First-principles data

Crystal; Space group; Case; Method; Result
trigonal TaW3Se7Te; P3m1, trigonal; -; r2SCAN+D3(BJ); ΔEf -0.61 eV atom⁻¹
rhombohedral LaBN2; R-3m, rhombohedral; under biaxial strain of -1.5% in the (10-10) plane; HSE06; calculated VBM–CBM gap 3.64 eV
tetragonal Pt2CoAl3; P4/mmm, tetragonal; -; r2SCAN+rVV10; ΔEf -0.81 eV atom⁻¹
V3Zn4; P6/mmm; -; PET-MAD-S 1.6 (machine-learned potential); frequency of the lowest Γ-point optical mode (negative values denote imaginary frequencies) 93.43 cm⁻¹